Simulation summary

| Crystal | Symmetry | System | Method | Remark | Transition level ε(2+/+) measured from the VBM [eV] | Transition level ε(2+/+) measured down from the CBM [eV] |
|---|---|---|---|---|---|---|
| monoclinic HfO2 | P2_1/c, No. 14 | Na atom occupying a Hf lattice site (Na_{Hf}), overall spin moment 3 μB when the defect charge is +2, 2 μB when it is +1 | HISS | the spin is unsure; the same atoms are lower as another defect; the host itself traps this carrier about as well; this method missed its lab check | 0.87 | 5.71 |